BaRh2Zn3 (Cmcm, orthorhombic) / r²SCAN / distance between the nearest rhodium and zinc atoms: 2.52 Å / distance between the nearest barium and zinc atoms: 3.19 Å
TaPt2Zn (P4/mmm, tetragonal) / r²SCAN / distance between the nearest platinum and zinc atoms: 2.69 Å / distance between the nearest tantalum and platinum atoms: 2.81 Å
CsMgZnF6 (Imma, orthorhombic) / r²SCAN / distance between the nearest zinc and fluorine atoms: 1.91 Å / distance between the nearest magnesium and fluorine atoms: 1.94 Å / distance between the nearest cesium and fluorine atoms: 3.07 Å
SrMnAl4 (Pmma, orthorhombic) / r²SCAN / distance between the nearest manganese and aluminum atoms: 2.41 Å / distance between the nearest strontium and manganese atoms: 3.11 Å
BaAuZn (P63/mmc) / r²SCAN / distance between the nearest gold and zinc atoms: 2.67 Å / distance between the nearest barium and gold atoms: 3.49 Å
Ba3LaNb3O12 (R3m, rhombohedral) / r²SCAN / distance between the nearest niobium and oxygen atoms: 1.86 Å / distance between the nearest lanthanum and oxygen atoms: 2.45 Å / distance between the nearest barium and oxygen atoms: 2.73 Å
Nb5Mo4Ni (P4/mmm) / r²SCAN / distance between the nearest niobium and nickel atoms: 2.72 Å / distance between the nearest niobium and molybdenum atoms: 2.74 Å
CuAu3ZnGa (P21/m) / r²SCAN / smallest copper–copper separation d_min: 2.57 Å / distance between the nearest gold and gallium atoms: 2.63 Å / distance between the nearest gold and zinc atoms: 2.65 Å
KAgPtF6 (P-31c, trigonal) / r²SCAN / distance between the nearest platinum and fluorine atoms: 1.95 Å / distance between the nearest silver and fluorine atoms: 2.47 Å / distance between the nearest potassium and fluorine atoms: 2.63 Å
Li8PuO6 (R-3) / r²SCAN / distance between the nearest lithium and oxygen atoms: 1.88 Å / distance between the nearest plutonium and oxygen atoms: 2.24 Å
Ca8AuAs5 (I-4) / r2SCAN+rVV10 / distance between the nearest calcium and arsenic atoms: 2.90 Å / distance between the nearest calcium and gold atoms: 3.08 Å
ZnIn3 (P4/mmm, tetragonal) / r²SCAN / distance between the nearest zinc and indium atoms: 2.99 Å / smallest indium–indium separation d_min: 3.24 Å
AgZn14Al (Amm2, orthorhombic) / r²SCAN / smallest zinc–zinc separation d_min: 2.62 Å / distance between the nearest silver and aluminum atoms: 2.63 Å
Rb(O2)2 (Cmce, orthorhombic) / r²SCAN / smallest oxygen–oxygen separation d_min: 1.27 Å / distance between the nearest rubidium and oxygen atoms: 2.98 Å
LaAgTe2 (P21/c, monoclinic) / r2SCAN+rVV10 / distance between the nearest silver and tellurium atoms: 2.79 Å / distance between the nearest lanthanum and tellurium atoms: 3.17 Å
NaLiIrF6 (P-31c, trigonal) / r²SCAN / distance between the nearest iridium and fluorine atoms: 1.95 Å / distance between the nearest lithium and fluorine atoms: 2.03 Å / distance between the nearest sodium and fluorine atoms: 2.29 Å